DFT results

Calculations on hexagonal close-packed Zr (r2SCAN structure) with r2SCAN+SOC + Boltzmann transport with a constant relaxation time (remark: the same calculation in r2SCAN missed its lab check on Hall coefficients for a constant mean free path) yield an ordinary low-field Hall coefficient RH for B ∥ a at 295 K (negative for electrons) of -1.79 ×10⁻¹⁰ m³/C, an ordinary Hall coefficient R0 in the low-field limit (T = 295 K, H ∥ c, negative for electrons) of 3.00 ×10⁻¹⁰ m³/C and a direction-averaged ordinary low-field Hall coefficient RH at 295 K (negative for electrons) of -0.197 ×10⁻¹⁰ m³/C.

Calculations on polar orthorhombic (Pca21) Hf0.5Zr0.5O2 with Y on 6.25% of the cation sites and compensating vacancies on 1.56% of the O sites ((111) film at +2% biaxial strain, one quasi-random Hf15Zr15Y2O63 cell, single domain, axis 1 the long one and 3 along the polarization as counted from fluorite) with PBEsol (remark: not checked against measurements) yield an elastic constant C44 of 73 GPa, an elastic constant C55 of 54 GPa and an elastic constant C66 of 93 GPa.

Calculations on tetragonal (P42/nmc) ZrO2 with Sm on 18.8% of the cation sites and compensating vacancies on 4.69% of the O sites (stress-free, one quasi-random Zr26Sm6O61 cell) with r2SCAN+rVV10 (remark: the tetragonal cell is distorted, and is tetragonal only on average; nearer to cubic than to tetragonal) yield an effective coordination number (ECN) of Sm of 7.8, a mean bond length around Sm of 2.372 Å, an effective coordination number (ECN) of Zr of 6.6, a mean bond length around Zr of 2.156 Å, an effective coordination number (ECN) of O of 3.5 and a mean bond length around O of 2.184 Å.

With transition-state theory on optB88-vdW//r2SCAN+rVV10, we obtain for the reaction PH3 → PH2* + H* (with the H going to the surface's O, opening one of the surface's Si-O bonds) on dried amorphous SiO2 surface exposing strained Si sites (free OH density 1.4 nm⁻²) (1.45 nm² cell, gas at 10 Pa) (remark: r2SCAN+rVV10 missed its lab check on sticking probabilities; one patch of a glass that a learned potential made; the product can fall back, so it assumes a further step that takes 1 s; the slab has a lower form) a log10 of the net rate per site in s⁻¹ at 150 °C, ignoring competing reactions of -2.7, a log10 of the net rate per site in s⁻¹ at 250 °C, ignoring competing reactions of -2.1, a log10 of the net rate per site in s⁻¹ at 350 °C, ignoring competing reactions of -2.9 and a log10 of the net rate per site in s⁻¹ at 450 °C, ignoring competing reactions of -4.0.

Calculations on a Ga atom (bonded to 4 O; 3.44 Å from the defect) at an O vacancy (charge 0; the missing O was bonded to 1 Ga and 3 Zn; nearest metals Ga at 1.6 Å, Zn at 1.8 Å, Zn at 1.8 Å, Zn at 3.1 Å and Ga at 3.4 Å) in a-InGaZnO4 cooled at a rate of 3 × 10¹² K/s with r²SCAN (remark: not checked against measurements; a learned potential made the glass; with the core hole its sign may differ) yield an initial-state contribution to the Ga 1s binding energy shift from the average over Ga atoms in the defect-free film of 0.16 eV and a Ga 1s binding energy shift in the initial-state approximation, relative to the same atom without the defect of 0.02 eV.

Calculations on gaseous CF3NF2 (name: pentafluoromethylamine) with CCSD(T)//ωB97X-D3(BJ) (remark: not checked against measurements) yield an adiabatic EA with a considerably stretched optimized anion of 1.56 eV and an anion VDE (highly stretched anion) of 3.68 eV.

With r2SCAN+rVV10, we obtain for NEt3 adsorbed on Mo(110), with half a layer of O in threefold hollows (2×1) (coverage 0.89 per nm², intact) a surface deformation energy of 0.12 eV, a deformation energy of the adsorbate of 0.17 eV, an interaction energy between the distorted adsorbate and distorted surface of -1.26 eV and an E_ads,nl (nonlocal dispersion part of the adsorption energy) of -0.64 eV.

With CCSD(T)//ωB97X-D3(BJ), we obtain for the gas-phase dissociative electron attachment e⁻ + SeH(NEtMe) → Se(NEtMe)⁻ + H (remark: not checked against measurements) an Eth (thermochemical, 0 K) of 1.22 eV.

With optB88-vdW//rev-vdW-DF2, we obtain for BHN(C(CH3)(NCH3))(CH3)* + H* formation from BH2N(C(CH3)(NCH3))(CH3)* on a (111)-oriented Cu surface (remark: the same calculation in rev-vdW-DF2 missed its lab check) an activation barrier relative to the adsorbed reactant of 0.78 eV and a transition-state energy relative to the gas-phase reactant of -0.42 eV.

With r2SCAN+rVV10, we obtain for a surface Hf atom (bonded to 6 O, and to Cl of the adsorbate; 1.8 Å below the adsorbate-free surface's top heavy atom; one of 2 alike) beside intact adsorbed Si(nPr)Cl3 on hydroxylated m-HfO2(-111) with terminal and bridging OH coverages of 2.3 and 2.3 nm⁻² (coverage 0.76 per nm²) (remark: at best metastable, as a reacted form is lower) a smallest bond length d(Hf–O) of 2.04 Å, a longest Hf-O bond distance of 2.26 Å and a Hf(surface)-Cl(adsorbate) bond distance of 2.68 Å.

With ωB97M-V//ωB97X-D3(BJ), we obtain for the gas-phase dissociative ionization e⁻ + tBuCHO → (CH3)2CCHO⁺ + CH3 + 2 e⁻ (parent molecule: 2,2-dimethylpropanal) an Eth (thermochemical, 0 K) of 11.30 eV.

With r2SCAN+rVV10//rev-vdW-DF2, we obtain for CHC on Co/Si-terminated CoSi2(110) (remark: the same calculation in rev-vdW-DF2 missed its lab check) a formation energy relative to CH4(g) and H2(g) of 3.26 eV.

With HSE06, we obtain for a substitutional S impurity (S_C) in diamond (C) (in its lowest form at each charge) a relaxation volume of the defect with charge +2, electron chemical potential at the VBM of 7.5 Å³, a relaxation volume of the defect with charge +2, electron chemical potential at the CBM of 9.2 Å³, a sensitivity of the defect formation energy to biaxial tensile strain in the (001) plane, charge state +2, electron chemical potential at the VBM of -388 meV/% and a dE_f/dε (uniaxial stress ∥ [110], tensile ε > 0, q = +2, EF = E_VBM) of -192 meV/%.

Calculations on an extra Mo atom in silicon-rich hydrogenated amorphous silicon nitride (SiN:H) with 13% H (charge +1, mean over cells' lowest sites) with r²SCAN (remark: the glass is a bond-switching model) yield a spin moment of the whole cell (N↑ − N↓) of 2 μB.

Calculations on a primary O recoil in Si2N2O (sinoite structure, axes c < b < a, bonded to 2 Si, 200-atom cell at 0 K, kicked along [0.31 -1 -0.4], 80° from pointing at a bonded neighbour, on a line that passes 0.8 Å from the N atom 4.1 Å ahead) with r2SCAN molecular dynamics (remark: not checked against measurements) yield a stored energy of the relaxed damage for a recoil energy of 13.1 eV of 7.38 eV and a stored energy of the relaxed damage for a recoil energy of 14.3 eV of 7.39 eV.

With HSE06 on r2SCAN geometries, we obtain for an O atom (bonded to 2 In and 1 Ga; 3.05 Å from the defect) at an O vacancy holding one H (charge +1; as H on metal; the missing O was bonded to 1 In, 1 Ga and 1 Zn; nearest metals Ga at 1.7 Å, Zn at 2.1 Å, In at 2.1 Å, In at 3.6 Å and In at 3.8 Å) in amorphous oxide with a metal composition of In:Ga:Zn = 2:1:1 (remark: such values missed their lab check; a learned potential made the glass) a C_Q(¹⁷O) of 5.58 MHz.

With r2SCAN+rVV10, we obtain for SiI4 on hydroxylated α-Al2O3(0001) with 15.3 bridging OH per nm² (coverage 0.73 per nm², intact) (remark: not checked against measurements) an Ead (negative values indicate attraction to the surface) of -0.61 eV.

Calculations on polar o-HfO2 co-doped on the cation sublattice with Y (6.25%) and Ta (6.25%) (stress-free, one quasi-random Hf28Y2Ta2O64 cell, uniform polarization reversal with the polar and spacer layers swapping roles) with PBEsol (remark: the same calculation in r2SCAN+rVV10 missed its lab check; another path to the same state is lower; real films switch at far lower fields) yield an intrinsic coercive field from the maximum slope of the switching path, forward of 15.0 MV/cm and an Ec (intrinsic, max. path slope, backward) of 14.9 MV/cm.

Calculations on the reaction B2* → 2 B* on Si-terminated NiSi2(111) with harmonic transition-state theory on optB88-vdW//rev-vdW-DF2 (remark: the same calculation in rev-vdW-DF2 missed its lab check on barriers) yield a lg(k_fwd/s⁻¹) at 200 °C of -4.5, a lg(k_fwd/s⁻¹) at 300 °C of -1.4, a lg(k_fwd/s⁻¹) at 400 °C of 0.7 and a log10 kb (s⁻¹ per site, unit coverages) at 300 °C of 7.7.

Calculations on an interstitial Mo atom (Mo_i) in 4H-SiC (in the lowest form on its migration path) with HSE06 (remark: a rival form or path lies close; the supercell may bias an open shell's anisotropy; not checked against measurements) yield a lowest principal value of the defect elastic dipole, q = +1, Fermi energy at the valence-band maximum (expansion positive) of 11.3 eV, an intermediate principal component of the defect elastic dipole in charge state +1, Fermi energy at the valence-band maximum, positive for a defect that expands the host of 26.0 eV and a maximum eigenvalue of the elastic dipole tensor Pij for q = +1 and EF = E_VBM (positive = expansive) of 26.0 eV.

With rev-vdW-DF2, we obtain for a parallel bilayer of PtSe2 on GaSe midway between AbbA BcA and AbbA CaB stacking (sites lettered from the bottom, anions in capitals, strained to a common lattice) (remark: not checked against measurements; sensitive to the choice of valence shells) an E − E(AbbA BcA) of 18.02 meV per unit cell and a vertical distance between the nearest atomic planes of adjacent layers of 3.188 Å.

With r2SCAN + a Boltzmann size-effect model, we obtain for tetragonal W5Si3 in #140 ((111) top surface, current along [10-1], single crystal with fully diffuse surfaces) (remark: not checked against measurements; its bulk resistivity comes from a calculation that missed its lab check) a resistivity at 295 K for a film thickness of 5 nm of 63.0 μΩ·cm, a resistivity at 295 K for a film thickness of 10 nm of 54.5 μΩ·cm and a resistivity at 295 K for a film thickness of 20 nm of 50.4 μΩ·cm.

Calculations on an O atom (bonded to 2 Ga and 1 Zn; 3.12 Å from the defect) at interstitial H (charge +1; as a hydroxyl; nearest metals Zn at 2.4 Å, Ga at 2.6 Å, Ga at 2.6 Å, Zn at 2.8 Å and Zn at 2.8 Å) in non-crystalline Ga-Zn oxide of metal composition Ga:Zn = 5:1 with r²SCAN (remark: such values missed their lab check; a learned potential made the glass) yield a C_Q(¹⁷O) of 5.89 MHz and a quadrupole asymmetry parameter η of 0.47.

With RPBE//r2SCAN+rVV10, we obtain for the reaction O(g) → O(surface) on O/Al(100) with 3.1 O atoms nm⁻² adsorbed on the originally clean surface (1.27 nm² cell) (remark: r2SCAN+rVV10 missed its lab check; a rebuilt layer, which a real surface needn't reach) a mean energy change of the reaction on going from zero to this coverage of -6.94 eV.